First-principles data

CaNb2O(P4O13)(P2O7) in No. 12, (110) slab
functional: r2SCAN
remark: perhaps lowered by a distortion
surface formation energy: 0.77 J m⁻²